{"formula": "SrGaAl", "case": "(11-20)-oriented slab, ca. 11 Å thick, outermost aluminum exchanged for cadmium", "xc": "GGA-PBEsol", "mean distance to the nearest neighbour [Å]": 2.821, "height between the outermost atoms [Å]": 9.316, "distance from a replaced site to the nearest atom of the rest of the film [Å]": 2.606}
{"formula": "triclinic PdPtSe2S2", "sg": "P-1", "case": "nanosheet, 2-layer stack", "xc": "rev-vdW-DF2", "ionization energy [eV]": 5.41}
{"formula": "tetragonal AlBP2", "sg": "P-4m2", "xc": "SevenNet-l3i5 (machine-learned potential)", "bulk modulus [GPa]": 139}
{"formula": "wurtzite AlN", "sg": "P63mc", "case": "(10-10) surface, 5.4 Å film", "xc": "HSE06+D3(BJ)", "calculated smallest direct gap [eV]": 3.841, "experiment": "bulk AlN (wurtzite, P63mc): band gap 6.2 eV (300 K, direct)"}
{"formula": "Ta2Ga3", "case": "(100)-oriented slab, thickness ≈ 10 Å, indexed as {310} in the underlying cubic cell, In substituted for the outermost Ga", "xc": "GGA-PBE", "work function [eV]": 4.08}
{"formula": "tetragonal TiVC2", "sg": "P4/mmm", "case": "(110) face, 4.2 Å thick", "xc": "r²SCAN", "calculated band gap [eV]": 0.00}
{"formula": "hexagonal Pt2Si", "case": "(10-10) face, 11.2 Å thick", "xc": "r²SCAN", "remark": "doubtful: the cells may differ in a second way, such as a distortion that only some of them made, so their differences needn't come from the stated change", "surface energy [J/m²]": 1.55}
{"formula": "In2Al3Sb5", "sg": "Cm", "case": "neutral Sb vacancy (site 3 of 5), 30-atom cell, from the pure elements", "xc": "GGA-PBE", "remark": "doubtful", "formation energy [eV]": 2.96}
{"formula": "rhombohedral Hf3S5Se", "sg": "R3", "case": "nanosheet, 2-layer stack", "xc": "GGA-PBEsol", "hole mass (harmonic mean over directions) [m_e]": 0.238}
{"formula": "monoclinic W2Mo3", "sg": "C2/m", "xc": "GGA-PBEsol", "lattice constant a [Å]": 9.937, "lattice constant b [Å]": 3.138, "lattice constant c [Å]": 7.027, "density [g/cm³]": 14.05, "mean distance to the nearest neighbour [Å]": 2.718, "β of the conventional cell [°]": 135.0}
{"formula": "tetragonal NaAgCl2", "sg": "P4/mmm", "case": "(110) face, 11.0 Å thick", "xc": "PET-OMAD-S (machine-learned potential)", "surface energy [J/m²]": 0.16}
{"formula": "monoclinic Au6Ag", "sg": "C2/m", "case": "(001) face, 12.7 Å thick", "xc": "GGA-PBEsol", "work function [eV]": 5.05}